r2SCAN, on the structure from r2SCANh predicts that ZnMo$_3$Te$_4$ (zinc molybdenum telluride) (P1, #1) has an optical relative permittivity at the r²SCAN level of 17.83. HSE gives GaAs (gallium arsenide) (P4$_2$/mnm, #136) a theoretical energy gap of 1.36 eV. When GaAs (sphalerite, F-43m) is measured, the band gap is 1.43 eV (at Γ). r2SCAN+rVV10 predicts that CsAu$_2$ intermetallic (Immm, #71) has a ΔH$_f$ of -0.24 eV atom⁻¹. r²SCAN predicts that HfZrOs2Sb2 (P-4m2) has a ΔH$_f$ of -0.45 eV atom⁻¹. r2SCAN+U predicts that LiFe2Rh2IrO8 (P43212) has a magnetic moment per atom of 0.00 μ_B/atom. HSE gives GaSO₃Cl₂F (P1̄) a theoretical energy gap of 5.96 eV. r2SCAN+rVV10 gives CdAs$_2$ (cadmium arsenide) (I4$_1$22, #98) a ΔH$_f$ of -0.13 eV atom⁻¹. As measured, it has a formation enthalpy of -17.5 kJ/mol (tetragonal, 298 K). r²SCAN gives a (010)-oriented surface of MgB$_7$ (magnesium boride) (Imma, #74) a surface energy γ of 2.03 J m-2. r²SCAN gives a (001)-oriented surface of CuAu-I Ga$_{0.5}$Al$_{0.5}$As a surface energy γ of 0.95 J m-2. r2SCAN+rVV10 gives a (210)-oriented surface of luzonite-type In$_{0.25}$Ga$_{0.75}$N (remark: may be polar) a surface energy γ of 2.49 J m-2. HSE predicts that Co$_2$WTiNaAs$_3$ (P3m1, #156) has a theoretical direct gap E$_g$^dir of 1.55 eV. HSE gives Ba$_2$Zr$_7$O$_{16}$ (barium zirconium oxide) (R-3, #148) a theoretical direct gap E$_g$^dir of 5.67 eV and a theoretical energy gap including spin-orbit interaction of 5.43 eV. TASK predicts that Ti$_2$La$_3$Ge$_2$Si$_2$N$_{11}$ (Pba2, #32) has a theoretical energy gap of 3.45 eV. r²SCAN gives a (001)-oriented surface of BiY$_4$O$_4$Te (P4/mmm, #123) a work function Φ of 5.49 eV. HSE gives HfB2O5 (Pbcn) a theoretical energy gap of 6.89 eV. r2SCAN+rVV10 gives Dy$_4$ScS$_7$ (dysprosium scandium sulfide) (C2/m, #12) an elastic shear modulus of 46 GPa and a Young's modulus E of 117 GPa.